| Crystal | Symmetry | System | Functional | Remark | Result |
|---|---|---|---|---|---|
| Al6Ga3Zn2 | R-3m | neutral Ga on the Zn site (Ga_Zn), 44-atom cell, from the pure elements | LDA | doubtful: it includes the strain energy of another functional's geometry | energy of formation -0.10 eV |
| AlZrMg | P-62m | (10-10) surface plane, 20.4 Å film | WC | - | DOS near EF (about ±0.2 eV) 0.720 states/eV per atom |
| AgLiSO4 | I-4 | (100) surface plane, 5.1 Å film | WC | - | ionization potential 6.42 eV |
| ordered TaSe0.75S1.25 | Cm | - | r2SCAN | doubtful: it includes the strain energy of another functional's geometry | ΔH_mix relative to TaSe2 (R-3m) and TaS2 (R-3m) -0.014 meV per atom |
| RuKTeO6 | P312 | neutral vacant O site (Va_O), 27-atom cell, from the pure elements | SevenNet-0 (machine-learned potential) | not the ground state | energy of formation 1.72 eV |
| Ni4La2P3 | I-4m2 | (100) surface plane, 7.9 Å film | r2SCAN+rVV10 | - | specific surface energy 1.75 J/m2 |
| Ag4Sr | I4/mmm | neutral vacant Ag site (Va_Ag) (8-fold site), 25-atom cell, Ag-rich | r2SCAN+SOC | - | energy of formation 0.42 eV |
| NbTa2Sc3C6 | - | (010)-oriented slab, about 14 Å thick ({11-20} on the underlying hexagonal axes), with Zr for the outermost Sc | PBEsol | - | mean nearest-neighbour distance 2.175 Å; out-of-plane distance between the outermost atoms 12.68 Å; distance from a substituent to the closest unsubstituted atom of the slab 2.208 Å |
| Ba2CaReO6 | I4/m | (100) surface, 11.8 Å film | optB88-vdW | - | calculated VBM–CBM gap 0.00 eV |
| Nb5Si3 | P63/mcm | Fe substituting for Si, 1 in 12 | r2SCAN | - | DOS near EF (about ±0.4 eV) 0.666 states/eV per atom |
| Sn2Pb3MgTe6 | P-1 | neutral vacant Te site (Va_Te) (next to 3 Pb and 3 Sn), 36-atom cell, from the pure elements | r2SCAN | - | energy of formation 2.23 eV |
| AgBS2 | C2/c | (001) surface plane, 6.9 Å film | HSEsol | - | calculated VBM–CBM gap 3.13 eV |
| TiTa2HfSe8 | Cm | 2D sheet, 2 layers | r2SCAN+SOC | - | DOS near EF (about ±0.2 eV) 0.444 states/eV per atom |
| MgNaSb | P4/nmm | (001) surface plane, 7.6 Å film | r2SCAN | - | mean nearest-neighbour distance 3.068 Å; film thickness (nucleus to nucleus) 5.153 Å; minimum atomic pair distance r_min 2.910 Å |
| NbHf3CN2 | Imm2 | - | r2SCAN | - | DOS near EF (about ±0.4 eV) 0.430 states/eV per atom |
| Li2B4O7 | I4_1cd | O-site As (As_O) (site 3 of 4), 1 in 28 | LDA | - | total magnetization of the cell 1 Bohr magnetons; maximum site-projected spin moment 0.178 Bohr magnetons |